First-principles data

DFT-r2SCAN gives Te substituting for P (next to 4 Al) in In2Al5P3As4 (R3m) (1 in 9) a calculated largest energy gap near the Fermi level of 1.359 eV and a calculated energy of the lowest unoccupied state relative to the highest occupied state of 0.000 eV.
DFT-HSE06 gives Hf substituting for Ti in a sheet of TiS2I2 (1 in 8) a VBM depth below vacuum of 6.47 eV.
DFT-HSE06 predicts that monoclinic Ag1 Cu1 Li10 O8 (C2/m) has a ρ of 3.144 g/cm^3, an average nearest-neighbor distance ⟨d_NN⟩ of 1.913 Å, an a-axis lattice constant of 9.316 Å, a unit cell dimension b of 9.340 Å, a lattice constant c of 4.636 Å and an angle β between the conventional lattice vectors a and c of 105.1 deg.
DFT-PBEsol gives a (11-20)-oriented rhombohedral Al2 As4 B1 In1 surface (R3m) (3.9 Å film) a surface formation energy of 0.42 J/m^2.